First-principles data

At the rigid-ion Morse (force field) level, SnSi3O8 (space group R3m) (at 1.5 GPa) shows an average volume per atom of 19.4 Å³ per atom.

At the PW91 level, Sc2Hf3C4P (space group R3m, #160) shows an average DOS within approximately ±0.2 eV of the Fermi level of 0.268 states/eV per atom.

At the PET-OMat-S (machine-learned potential) level, Fe6GaSn intermetallic (space group P-6m2, #187) shows a modulus of rigidity (Hill average) of 56.40 GPa, an aggregate Young's modulus Y (VRH) of 145.5 GPa, an elastic tensor component C11 of 186.8 GPa, an elastic tensor component C12 of 80.86 GPa, an elastic tensor component C13 of 67.26 GPa and an elastic tensor component C33 of 234.3 GPa.

According to RPBE, PZT 50/50 (space group P4mm, #99) has a computed E_g (direct) of 2.911 eV.

At the MACE-MPA-0 (machine-learned potential) level, ordered InAs0.6Sb0.4 (space group I-4m2, #119) ((001) in-plane biaxial strain of -2.4%, no out-of-plane cell relaxation) shows a strain energy of 12.29 meV per atom and an average in-plane stress (tensile positive) of -2.678 GPa.

At the MACE-MPA-0 (machine-learned potential) level, HfAg5Sn2 (space group Pmm2) (remark: without LO-TO splitting) shows a highest phonon wavenumber at q = 0 (without LO–TO splitting) of 148 1/cm.

At the DFT-r2SCAN level, Mg3Y2Sb4 (magnesium yttrium antimonide) (space group P-43m, #215) shows a density ρ of 3.850 g/cc, a ⟨d_NN⟩ of 2.932 Å, an a-axis lattice constant of 6.827 Å and an avg. NN distance at the Sb site (5 neighbors) of 2.948 Å.

At the DFT-r2SCAN level, MgMo4Al intermetallic (space group C2/m, #12) (ε_biax = -2.4% in the (001) plane) shows an average volume per atom of 15.7 Å³ per atom.

According to DFT-PBE, BaSrZr2O6 (barium strontium zirconium oxide) (space group Pmm2, #25) has a computed E_g of 3.29 eV.

According to GLLB-SC, Rb5AgTe3 (space group P-62m) has a CBM effective mass of 0.37 m_e.

According to DFT-r2SCAN, Mg3Cd2Zn3S8 (magnesium cadmium zinc sulfide) (space group Cmm2, #35) has a density ρ of 3.531 g/cc, a ⟨d_NN⟩ of 2.402 Å, an a-axis lattice constant of 7.923 Å, a b lattice parameter of 7.924 Å, a length of lattice vector c of 11.24 Å and an avg. NN distance at the S site (4 neighbors) of 2.431 Å.

According to GFN1-xTB (tight binding), SnSi5C6 (space group Pm, #6) (ε_biax = -0.75% in the (001) plane) has a CBM effective mass of 0.42 m_e.

At the DFT-PBEsol level, HfSiC2 (space group P3m1) shows a ΔE_f of -0.10 eV/atom.

According to rev-vdW-DF2, 2H-tin disulfide has a wavenumber of the lowest-lying optical phonon at the Brillouin zone centre (negative if imaginary) of 185.9 1/cm.

At the DFT (LDA) level, AlBN2 (space group P3m1, #156) shows a directionally averaged hole effective mass (harmonic mean) of 0.875 m_e.

At the DFT-PBEsol level, CuPt-ordered InAs0.5Sb0.5 (space group R3m, #160) ((10-10) in-plane biaxial strain of +1%, no out-of-plane cell relaxation) shows a ⟨d_NN⟩ of 2.702 Å, a shortest center-to-vertex distance in the In coordination polyhedron of 2.656 Å and a longest In–neighbour distance in the first coordination sphere of 2.847 Å.